r2SCAN meta-GGA run on Sn3AsO4F3 (space group R3) (remark: doubtful) finished: m_h* (harmonic average over directions) = 4.362 mₑ
rev-vdW-DF2 run on ZnSiN2 (space group R3m) finished: m_h* (harmonic average over directions) = 0.556 mₑ, shear modulus (VRH average) = 91.55 GPa, Young's modulus (Voigt–Reuss–Hill average) = 233.8 GPa, elastic tensor component C11 = 322.7 GPa, elastic tensor component C12 = 112.7 GPa
LDA+SOC run on HfTeCl2 (space group R3m) finished: m_h* (harmonic average over directions) = 0.556 mₑ
WC run on SnPtO4 (space group Fdd2) (remark: doubtful) finished: m_h* (harmonic average over directions) = 2.649 mₑ
r2SCAN meta-GGA run on CsMg2Cd2As3 (space group P4mm) finished: m_h* (harmonic average over directions) = 0.429 mₑ
r²SCAN+D3(BJ)-ATM run on SrTeSO6 (space group R3) (remark: doubtful) finished: m_h* (harmonic average over directions) = 3.955 mₑ
r2SCAN meta-GGA run on GdOH (space group P4/nmm) (remark: doubtful) finished: m_h* (harmonic average over directions) = 1.034 mₑ
vdW-DF3-opt2 run on Li2CdGeSe2Te2 (space group C2) finished: m_h* (harmonic average over directions) = 0.442 mₑ
HSE06 hybrid DFT run on Li2MgHgF6 (space group R3) (remark: doubtful) finished: m_h* (harmonic average over directions) = 3.488 mₑ
DFT (PBEsol) run on LiNbPtHg (space group F-43m) finished: m_h* (harmonic average over directions) = 0.278 mₑ, shear modulus (VRH average) = 55.49 GPa, Young's modulus (Voigt–Reuss–Hill average) = 149.5 GPa, elastic tensor component C11 = 195.9 GPa, elastic tensor component C12 = 146.4 GPa
EV93 run on Au2SnS2Se (space group Cmc21) finished: m_h* (harmonic average over directions) = 1.111 mₑ
DFT (PBEsol) run on KRbHgTe (space group F-43m) finished: m_h* (harmonic average over directions) = 0.560 mₑ, shear modulus (VRH average) = 9.45 GPa, Young's modulus (Voigt–Reuss–Hill average) = 23.77 GPa, elastic tensor component C11 = 25.07 GPa, elastic tensor component C12 = 11.93 GPa
WC run on CsNbO3 (space group R3m) (remark: doubtful) finished: m_h* (harmonic average over directions) = 2.205 mₑ
r2SCAN meta-GGA run on Ba4Zn2Sb3P (space group Cm) finished: m_h* (harmonic average over directions) = 0.464 mₑ
WC run on HfSn2GeO8 (space group Cmmm) finished: m_h* (harmonic average over directions) = 1.695 mₑ
DFT-LDA run on B3PAsSb (space group P3m1) finished: m_h* (harmonic average over directions) = 0.269 mₑ
TM run on YAlO3 (space group R-3) finished: m_h* (harmonic average over directions) = 1.738 mₑ
TASK run on Ba3SrC8 (space group C2) (remark: doubtful) finished: m_h* (harmonic average over directions) = 5.368 mₑ
r2SCAN meta-GGA run on Li2AgBiF6 (space group R3) (remark: doubtful) finished: m_h* (harmonic average over directions) = 6.302 mₑ
DFT (PBEsol) run on Pb3HgTe4 (space group Pm) finished: m_h* (harmonic average over directions) = 0.250 mₑ
r2SCAN meta-GGA run on Mg2Si2PSb3 (space group C2) finished: m_h* (harmonic average over directions) = 0.237 mₑ, highest phonon frequency at q = 0 for the cell used in the calculation = 430.3 cm⁻¹
r2SCAN meta-GGA run on Al5P4As (space group Imm2) finished: m_h* (harmonic average over directions) = 0.449 mₑ
r2SCAN meta-GGA run on Be2CdPbSe4 (space group I-4) finished: m_h* (harmonic average over directions) = 0.530 mₑ
DFT-LDA run on ScAlBi2O6 (space group Cm) finished: m_h* (harmonic average over directions) = 1.571 mₑ
LDA (VWN) run on LuGaO3 (space group R32) finished: m_h* (harmonic average over directions) = 1.970 mₑ
r2SCAN meta-GGA run on Be2MgHgSe4 (space group I-4) finished: m_h* (harmonic average over directions) = 0.377 mₑ
LAK run on MgYNO (space group P4/mmm) (remark: doubtful) finished: m_h* (harmonic average over directions) = 0.397 mₑ
r²SCAN+SOC run on CsKNaAu3Bi2 (space group R3m) (remark: doubtful: the gap is so narrow that the bands may be inverted) finished: m_h* (harmonic average over directions) = 0.085 mₑ
DFT-LDA run on CsLiAgCl2I (space group P21) (remark: doubtful) finished: m_h* (harmonic average over directions) = 1.693 mₑ
MS-B86bl run on SbAsO4 (space group I41md) finished: m_h* (harmonic average over directions) = 0.889 mₑ
DFT (PBEsol) run on AgTeS (space group P1) finished: m_h* (harmonic average over directions) = 0.785 mₑ, shear modulus (VRH average) = 11.93 GPa, Young's modulus (Voigt–Reuss–Hill average) = 32.19 GPa, highest phonon frequency at q = 0 for the cell used in the calculation = 482.8 cm⁻¹, VRH Poisson's ratio = 0.349, v_L (polycrystal) = 2.940 km s⁻¹
r2SCAN meta-GGA run on Pb4Sn2S3Se3 (space group C2/m) (remark: doubtful: the gap is so narrow that the bands may be inverted) finished: m_h* (harmonic average over directions) = 0.100 mₑ